{"formula": "tetragonal Ca2CuNiN2", "sg": "P42/mnm", "case": "double counting: fixed, bands: pbesol, kelvin: 600", "xc": "PBEsol+DMFT at 600 K with a fixed double counting, paramagnetic", "DMFT bandgap Eg in the PM phase [eV]": 0.4, "maximum persistent local magnetic moment along one axis in the paramagnetic state (DMFT) [μB]": 0.79, "maximum root-mean-square z component of the instantaneous local moment in DMFT [μB]": 1.09}
{"formula": "hexagonal TiNb4Te2S6", "sg": "P63/mmc", "xc": "DFT (PBEsol)", "remark": "the magnetic order is undecided", "net magnetic moment μ [μ_B/atom]": 0.0}
{"formula": "orthorhombic Ni2VO4", "sg": "Cmmm", "xc": "r2SCAN+U", "largest atomic magnetic moment [μB]": 1.67, "Js [T]": 0.00, "ferromagnetic stabilization energy relative to the lowest competing magnetic order [meV per magnetic atom]": -69.3}
{"formula": "orthorhombic La2FeRhTe6", "sg": "Cmcm", "xc": "r2SCAN+rVV10", "largest atomic magnetic moment [μB]": 3.26, "Js [T]": 0.15, "unsigned degree of spin polarisation at EF [%]": 8, "ferromagnetic stabilization energy relative to the lowest competing magnetic order [meV per magnetic atom]": 92}
{"formula": "cubic CaCl2 (calcium chloride)", "sg": "Fm-3m", "xc": "DFT (r2SCAN)", "net magnetic moment μ [μ_B/atom]": 0.0}
{"formula": "tetragonal NaGaAl2As2Se2", "sg": "P-4m2", "xc": "hybrid DFT (HSE06)", "calculated direct gap Eg^dir [eV]": 2.14}
{"formula": "Cs3(CN)2Cl", "sg": "P-3m1", "xc": "DFT (r2SCAN)", "G [GPa]": 6, "Young's modulus of elasticity [GPa]": 17}
{"formula": "orthorhombic Ta2MnB4", "sg": "Immm", "case": "(110) surface plane", "xc": "DFT (r2SCAN)", "specific surface energy [J/m^2]": 2.7}